1. layer of atomically adsorbed nitrogen on the (131) face of C54 TiSi2 terminated by Si and Ti (indexed with a < b < c), periodic surface cell of 1.11 square nanometres: r²SCAN+rVV10//rev-vdW-DF2 (remark: not checked against measurements; the surface itself rearranges) mean reaction energy per adsorbate for forming the adlayer from N2(g), at 16.3 nm⁻² -1.35 eV
2. gas-phase dissociative ionization e⁻ + GeCl3(StBu) → GeCl2(StBu) + Cl⁺ + 2 e⁻: r²SCAN-D4//ωB97X-D3(BJ) (remark: not checked against measurements) Eth (thermochemical, 0 K) 16.70 eV
3. [Mn(C3H4N2)(OH)(H2O)4]⁺ dissolved in water, distorted octahedral, sextet, ligand bound by 1 ring N, protonated at ring N; ligand, in any protonation state: imidazole: B3LYP-D4/C-PCM with no outer waters O–H bond length for the most positively charged H 0.971 Å, ZPVE 471.6 kJ/mol, coordination number of manganese 6
4. CH3NH2* → CH3* + NH2* on Si-terminated CoSi2(111): rev-vdW-DF2 (remark: not checked against measurements) reaction energy with each species adsorbed separately -0.62 eV
5. interstitial H in amorphous In-Ga-Zn oxide (In:Ga:Zn = 1:3:6), charge -1, with H bonded to Zn at 1.64 Å, Zn at 1.69 Å, and 2.72 Å from the nearest O: DFT (r2SCAN) (remark: a learned potential made the glass; this method's wavenumbers just missed their lab check) highest harmonic wavenumber of H 1513 cm⁻¹, Bader charge of the hydrogen atom -0.42 e
6. monoclinic hafnium oxide (P21/c, #14), silicon incorporated on the hafnium sublattice complexed with carbon incorporated on the oxygen sublattice (Si_Hf–C_O), charge +2, on the O site with 3 Hf at 2.04 to 2.14 Å, atom: Si with 4 O at 1.72 to 1.86 Å and 1 C at 1.84 Å, part of the defect: r²SCAN ΔSCF (remark: such values missed their lab check; the frozen core may make Si's shifts 10 to 20% too large) ΔEB(Si 2p) relative to Si_Hf (q = 0) -0.32 eV, initial-state component of the Si 2p XPS chemical shift, referenced to silicon substituting for hafnium in the 0 charge state -0.04 eV, final-state contribution to the Si 2p core-level shift relative to Si on the Hf site in charge state 0 -0.28 eV
7. CH2C* + O* → CHC* + OH* on Ir(211): r²SCAN+rVV10//rev-vdW-DF2 (remark: the same calculation in rev-vdW-DF2 missed its lab check; a lower path, on which other bonds change too, may exist) activation energy Ea (reference: reactants adsorbed separately) 1.71 eV
8. ZnInGaO4 (R3m), B on Ga's site, with the pure elements as reservoirs: r²SCAN with HSE06 band edges (remark: not checked against measurements) ΔHf (EF = E_VBM + Eg/2) 0.79 eV, stable charge state q at midgap EF 0.00 e
9. AlHFCl⁺ → F⁺ + AlHCl in the gas phase: ωB97M-V//ωB97X-D3(BJ) (remark: not checked against measurements) ΔE_diss(0 K) 12.71 eV
10. amorphous In-Zn-O with In:Zn = 1:1, In atom (bonded to 5 O; 2.57 Å from the defect) at an O vacancy holding two H (charge 0; as two H on metals; the missing O was bonded to 4 In; nearest metals In at 2.1 Å, In at 2.1 Å, In at 2.3 Å, In at 2.5 Å and In at 3.5 Å): HSE06 on r²SCAN geometries (remark: such values missed their lab check, which had only other elements; a learned potential made the glass; includes a lasting rearrangement of the glass) C_Q (e²qQ/h) of ¹¹⁵In 248 MHz
11. gaseous Sb(OEt)2, name: diethoxoantimony: binary-encounter-Bethe (BEB) theory on Hartree-Fock orbitals with an ωB97M-V threshold (remark: not checked against measurements) kiz (Maxwellian, Te = 2 eV) 6.2e-16 m³/s, kiz (Maxwellian, Te = 3 eV) 3.9e-15 m³/s, kiz (Maxwellian, Te = 5 eV) 2.3e-14 m³/s, kiz (Maxwellian, Te = 10 eV) 1.2e-13 m³/s
12. polar Pca2₁ Hf0.5Zr0.5O2 containing Lu on 18.8% of cation sites together with compensating O-site vacancies on 4.69% of O sites, zero stress, one Hf13Zr13Lu6O61 special quasirandom structure (SQS): hybrid DFT (HSE06) (remark: the polar phase is strongly distorted) εr^S (static, mean) 23.5, static dielectric constant along the long a axis at fixed strain 20.6, static dielectric constant along b at fixed strain 23.8, static dielectric constant parallel to the polarization axis c at constant strain 26.1
13. Sr-doped m-Hf0.25Zr0.75O2 (P21/c), 3.12 cat% Sr, with 1.56% compensating O vacancies, zero stress, one Zr24Hf7SrO63 special quasirandom structure (SQS): hybrid DFT (HSE06) (remark: not checked against measurements) calculated band-gap energy (counting any defect levels) 5.28 eV
14. gaseous GeCl3(OEt), name: trichloro(ethoxy)germane: ωB97M-V//ωB97X-D3(BJ) O 2p contribution to the orbital from which the electron is removed in vertical ionisation 66 %, H 1s contribution to the orbital from which the electron is removed in vertical ionisation 17 %, C 2p contribution to the orbital from which the electron is removed in vertical ionisation 9 %, Cl 3p contribution to the orbital from which the electron is removed in vertical ionisation 6 %, RMS radius of the orbital vacated by vertical ionization 1.5 Å
15. butanal adsorbed on TiN(111), with a full layer of NH in the places of the next N, 1.08 intact molecules per nm²: r²SCAN+rVV10 (remark: an idealized termination) Bader charge on the adsorbate (net, positive for electron loss) -0.03 e, work function change upon adsorption -0.10 eV
16. gaseous ReMe(CO)5: PBE0-D3(BJ) molecular dipole 0.09 D, HOMO level -7.58 eV, calculated HOMO-LUMO energy gap 5.80 eV, ZPVE 207.2 kJ/mol, entropy at 298 K and standard pressure 486 J/(mol K), strongest infrared absorption peak, harmonic wavenumber 2112 cm⁻¹
17. gas-phase ion-pair formation e⁻ + GaMe(tBu) → GaMe⁺ + tBu⁻ + e⁻: CCSD(T)//ωB97X-D3(BJ) (remark: not checked against measurements) Eth (thermochemical, 0 K) 8.90 eV
18. a-In–Ga–Zn–O with cation ratio In:Ga:Zn = 2:1:1, O atom (bonded to 3 In and 1 Ga; 3.41 Å from the defect) at an O vacancy holding one H (charge -1; as H on metal; the missing O was bonded to 3 In and 1 Zn; nearest metals Ga at 1.6 Å, In at 1.7 Å, In at 2.4 Å, Zn at 3.0 Å and In at 3.6 Å): LAK on r²SCAN geometries (remark: such values missed their lab check; a learned potential made the glass; metals trap two of the electrons, and in HSE06 such forms are almost never as stable as charge +1) oxygen-17 quadrupolar coupling C_Q 1.71 MHz
19. [Ge(C3H4O3)(OH)2(H2O)] in water, trigonal bipyramidal, singlet, ligand bound by 1 alcohol O and 1 carboxyl O; ligand, in any protonation state: L-lactate: B3LYP-D4/C-PCM with no outer waters bond length from Ge to the ligand's alcohol O 1.797 Å, Ge–O(carboxyl) bond length 1.909 Å, Ge–OH bond length 1.780 Å, distance between germanium and the coordinated water oxygen 2.075 Å
20. (-111)-oriented β-ZrF4 surface, reaction Zr* + 4 F* + 4 Sn(acac)2(g) → Zr vacancy + Zr(acac)4(g) + 4 SnF(acac)(g) at a top Zr atom (originally bonded to 6 F), in-plane supercell area: 1.80 nm2: HSE06-D3(BJ)//r²SCAN+rVV10 (remark: r2SCAN+rVV10 missed its lab check on which materials etch) ΔE_rxn per atom removed (overall reaction) 1.67 eV
21. the reaction Co(CH3C(O)CHC(CH2)O)(acac)2* → Co(acac)2* + CH3C(O)CHC(CH2)O* on Al/Co-terminated CoAl(110), acac: acetylacetonate: harmonic transition-state theory on r²SCAN+rVV10//rev-vdW-DF2 (remark: the same calculation in rev-vdW-DF2 missed its lab check on barriers; the energy of spin polarization is rev-vdW-DF2's; close to its periodic image, so may depend on the cell's size; may be too high, as its change with spin is borrowed; no saddle was found on the path; the slab's lower magnetic state isn't used) log10(k_rev/s⁻¹) at 300 °C, per site at unit coverages 6.0
22. interstitial H near the interfaces of HfO2 over SiO2 on Si(001), 1.6 Å into the amorphous SiO2 from interface 1, the upper (001) face of Si against SiO2, bonded to 1 Si at charge +1, bonded to 1 Si at charge -1, Fermi level at the VBM of Si, against H2 molecules: HISS (remark: one site in one model; probably a metastable form; not converged with the cell's size; not checked against measurements) defect formation energy E_f for q = +1 0.79 eV
23. (101) surface of α-cristobalite SiO2 with 4.9 single Si-OH groups per nm², reaction O-H* + RuO4 → O-RuO3(OH)*, 1.63 nm² periodic slab model: rev-vdW-DF2//r²SCAN+rVV10 (remark: not checked against measurements) final-state energy with products adsorbed, relative to reactants at infinite separation 0.62 eV
24. wurtzite ZnO (P63mc), interstitial Li, charge +1, atom: Li with 3 O at 1.92 Å and 6 Zn at 2.40 to 2.48 Å, part of the defect: HSE06 ΔSCF on r²SCAN geometries (remark: such values missed their lab check, which had only other elements) ΔEB(Li 1s) relative to Li_Zn (q = -1) 2.71 eV